First-principles data

Q: What does GGA-PBE give for a (11-20)-oriented surface of ordered PbS<sub>0.4</sub>Se<sub>0.4</sub>Te<sub>0.2</sub> [R-3m] (4.3 Å thick layer) (remark: doubtful: it includes the strain energy of another functional's geometry)?
A: The surface energy γ is 0.17 J m⁻².

Q: What does GGA-PBEsol give for a (100)-oriented surface of tetragonal yttrium dicarbide [I4/mmm] (3.6 Å thick layer)?
A: The surface energy γ is 1.19 J m⁻².

Q: What does r²SCAN+rVV10 give for a (100)-oriented surface of FeMoSi<sub>2</sub> [P2<sub>1</sub>] (13.9 Å thick layer) (remark: doubtful: it includes the strain energy of another functional's geometry)?
A: The surface energy γ is 2.92 J m⁻².

Task: estimate the LDA result for a (11-20)-oriented surface of LiNbS<sub>3</sub> [R-3] (12.3 Å thick layer) (remark: doubtful: it includes the strain energy of another functional's geometry).
Answer: surface energy γ 0.53 J m⁻²

Task: estimate the rigid-ion Morse (force field) result for a (001)-oriented surface of rutile titania (8.9 Å thick layer).
Answer: surface energy γ 2.10 J m⁻²
Experiment gives TiO2 (rutile, P42/mnm) a mean surface energy of 2.2 J/m² (surface enthalpy).

Task: estimate the PET-OMAD-S (machine-learned potential) result for a (010)-oriented surface of TiPtSi<sub>2</sub> [P2<sub>1</sub>/m] (7.4 Å thick layer).
Answer: surface energy γ 1.83 J m⁻²

Task: estimate the GGA-PBEsol result for a (100)-oriented surface of Sr<sub>2</sub>Pt<sub>2</sub>Cd [Immm] (9.1 Å thick layer).
Answer: surface energy γ 0.85 J m⁻²

Task: estimate the PBE+D4 result for the (010) surface of FeB-type LaSi [Pnma] (7.9 Å film) (remark: doubtful: it includes the strain energy of another functional's geometry).
Answer: surface energy γ 1.09 J m⁻²